Simulation summary

Pb3Si3N8 (space group P-6) | PET-OMat-S (machine-learned potential) | C44: 44.37 GPa | isotropic Poisson ratio (VRH): 0.278 | longitudinal sound velocity vl (polycrystalline): 4.926 km s⁻¹ | polycrystalline shear wave velocity: 2.732 km s⁻¹ | θD from elastic constants: 374.9 K
Mn4S2TeSe (space group P-6m2) | MACE-MPA-0 (machine-learned potential) (remark: not the ground state) | C44: 24.43 GPa | isotropic Poisson ratio (VRH): 0.241 | longitudinal sound velocity vl (polycrystalline): 3.571 km s⁻¹ | polycrystalline shear wave velocity: 2.085 km s⁻¹ | θD from elastic constants: 256.5 K
NaSbTe2 (space group P3m1) | PBEsol | C44: 3.26 GPa
Al6N5P (space group P3m1) | PET-OMat-S (machine-learned potential) | C44: 86.76 GPa
Al2AsSb (space group R3m) | SevenNet-l3i5 (machine-learned potential) | C44: 20.95 GPa
Li3CrS4 (space group P-43m) | r²SCAN | C44: 2.80 GPa | largest on-site spin moment: 1.062 Bohr magnetons | isotropic Poisson ratio (VRH): 0.302
In2AsSb (space group P-4m2) | MACE-MPA-0 (machine-learned potential) | C44: 26.96 GPa | isotropic Poisson ratio (VRH): 0.322 | Vickers hardness HV from an empirical formula: 2.775 GPa | longitudinal sound velocity vl (polycrystalline): 3.607 km s⁻¹ | polycrystalline shear wave velocity: 1.850 km s⁻¹ | θD from elastic constants: 192.4 K
Hf4GaN3 (space group P6_3/mmc) | PET-OMat-S (machine-learned potential) | C44: 132.0 GPa | isotropic Poisson ratio (VRH): 0.242 | longitudinal sound velocity vl (polycrystalline): 5.253 km s⁻¹ | polycrystalline shear wave velocity: 3.065 km s⁻¹ | θD from elastic constants: 423.7 K
SnSi5 (space group P3m1) | PET-OMAD-S (machine-learned potential) | C44: 32.63 GPa
Zn2HgS2Te (space group P3m1) | PBEsol | C44: 11.67 GPa | isotropic Poisson ratio (VRH): 0.372 | longitudinal sound velocity vl (polycrystalline): 3.622 km s⁻¹ | polycrystalline shear wave velocity: 1.637 km s⁻¹ | θD from elastic constants: 191.1 K
CaZnSn2 (space group P4/mmm) | PET-OMat-S (machine-learned potential) | C44: 17.24 GPa | isotropic Poisson ratio (VRH): 0.307 | longitudinal sound velocity vl (polycrystalline): 3.440 km s⁻¹ | polycrystalline shear wave velocity: 1.814 km s⁻¹ | θD from elastic constants: 207.4 K
In4AlAsSb4 (space group R-3m) | PET-OMAD-S (machine-learned potential) | C44: 34.31 GPa | isotropic Poisson ratio (VRH): 0.347 | longitudinal sound velocity vl (polycrystalline): 3.435 km s⁻¹ | polycrystalline shear wave velocity: 1.661 km s⁻¹ | θD from elastic constants: 188.8 K